Computed values

the tetragonal IrO2 (100) surface (space group #136) (6.7 Å thick film) was studied in GGA-PBEsol, where its work function equals 6.3 eV. Within HSE, the hexagonal Au3Mn (0001) surface (space group #194) (9.4 Å thick film) (remark: not the ground state) is found to have a work function of 4.8 eV.